Ru3Si [P2_1/m] | r²SCAN | crystallographic density D_x 10.54 g cm⁻³ | decomposition energy ΔE_d (compound minus competing phases) 42 meV atom⁻¹ | E_coh per atom 6.18 eV per atom | DOS at the Fermi level 0.53 per eV per atom
Lu2MoO5 [Pnma] | r²SCAN | magnetization M 0.00 μB per atom
CrVTe4 [P2/m] | r2SCAN+rVV10 | DOS at the Fermi level 0.23 per eV per atom
Ge5Sn12 [Fd-3m], no spin | r²SCAN | crystallographic density D_x 4.85 g cm⁻³ | E_coh per atom 3.37 eV per atom